DFT-HSE06 predicts that Ru replacing Al (Ru_Al) in zincblende AlAs (charge state +1) has an onsite force constant Φii of the ruthenium atom along any direction of 16.3 eV/Å².

DFT-PBEsol gives Ru replacing B (Ru_B) in cubic BAs (space group F-43m) (charge state +1) (remark: from a small supercell, whose images affect the defect strongly) an onsite force constant Φii of the ruthenium atom along any direction of 23.1 eV/Å².

DFT-PBEsol gives Ru replacing B (Ru_B) in c-BP (charge state +1) (remark: from a small supercell, whose images affect the defect strongly) an onsite force constant Φii of the ruthenium atom along any direction of 26.2 eV/Å².

DFT-r2SCAN gives Ru replacing In (Ru_In) in cubic InP (space group F-43m) (charge state +1) an onsite force constant Φii of the ruthenium atom along any direction of 17.2 eV/Å².

DFT-PBEsol gives Ru replacing C (Ru_C) in 4H-SiC (4H, C(k) site, neutral charge state) (remark: from a small supercell, whose images affect the defect strongly) a smallest eigenvalue of the on-site force-constant matrix of Ru of 25.5 eV/Å², an on-site force constant of Ru along the intermediate principal axis of 25.5 eV/Å² and a maximum principal value of the onsite force-constant tensor Φii of the ruthenium atom of 27.1 eV/Å².

DFT-r2SCAN predicts that Ru on a lattice site (Ru_C) in diamond (C) (charge-neutral) has an onsite force constant Φii of the ruthenium atom along any direction of 48.5 eV/Å².

DFT-r2SCAN gives Ru replacing Ge (Ru_Ge) in zincblende GeSi (space group F-43m) (ordered approximant, zero net defect charge) an onsite force constant Φii of the ruthenium atom along any direction of 17.7 eV/Å².